- Li5ReN4 [Pmmn]: r2SCANh magnetic moment per atom 0.00 μB/atom
- Zr5TiN6 [C2/m]: r2SCAN magnetic moment per atom 0.00 μB/atom
- Sr4BiAsO [I4mm]: r2SCAN magnetic moment per atom 0.00 μB/atom
- Ti4SnO10 [P-1]: r2SCAN magnetic moment per atom 0.00 μB/atom